Computed values

| Crystal | System | Functional | Remark | Result |
|---|---|---|---|---|
| free-standing HfO2 slab (parent phase: monoclinic P21/c, orientation: (-111), cation layers: 6) | bare, doped with 1 Ti for Hf per 44 Å² cell, dopants in the second cation layer | r²SCAN+rVV10 | not checked against measurements | E_sol (from rutile TiO2, releasing m-HfO2) 0.334 eV per Ti; vacuum-level step change ΔΔE_vac (doped minus undoped, dopant side minus opposite side) 0.04 eV |
| unsupported 6-cation-layer (001) slab cleaved from ferroelectric o-Hf0.5Zr0.5O2 (Pca21) | polar axis c, Hf and Zr in alternate planes, 1×2 cell, with 2 × (OH⁻ added on the positive face and H⁺ added on the negative face), doped with 1 Ti for Hf per 53 Å² cell, dopants in the middle layers | r²SCAN+rVV10 | not checked against measurements | E_sol (from rutile TiO2, releasing m-HfO2) 0.229 eV per Ti |